Calculated properties

Crystal; Symmetry; System; Theory; Remark; Result
TlCrBF6; #1; -; GGA-PBEsol; doubtful; "length of lattice vector a 4.706 Å; lattice constant b 5.303 Å"
Ga3NAs2; #20; Pb replacing Ga (next to 2 N), 1/12 substitution; r²SCAN; -; "length of lattice vector a 5.363 Å; lattice constant b 15.76 Å; length of lattice vector c 5.381 Å; ⟨d⟩ from the doped site to its 2 NNs 2.401 Å; lattice volume change on a per-atom basis 4.378 %"
WMo3SSe7; #156; neutral Se self-interstitial, pure-element reservoirs, 36-atom supercell; r²SCAN+rVV10; -; E_f 2.08 eV
MgBi2O6; #136; Cr replacing Mg, 1/4 substitution; PBEsol+SOC; doubtful: the moment doesn't fit the electron count, so bands are partly filled on this k-mesh; "net magnetic moment of the simulation cell (spin only) 3.122 μ_B; largest local spin magnetic moment μ_spin 2.612 μ_B; largest absolute orbital contribution to an atom's magnetic moment 0.070 μ_B"
Mg2HgZn2Te5; #44; -; SOGGA; -; theoretical bandgap 0.85 eV
AlP; #136; -; r²SCAN; -; volume per atom 21.4 A^3/atom
LiMgCl2Br; P21/m; neutral Li vacancy, 30-atom cell; DD-r²SCANH; doubtful: the run may have ended in a false, metastable or unconverged electronic or spin state; "theoretical largest Eg near the Fermi energy 6.355 eV; theoretical HOMO-LUMO gap 0.000 eV; largest local spin magnetic moment μ_spin 0.251 μ_B"
LiCrSe2; #166; (11-20) face, t_film = 11.0 Å; PBEsol+DMFT; -; "largest long-lived d-shell local moment in the paramagnetic state 3.314 μ_B; max. instantaneous d moment 3.516 μ_B"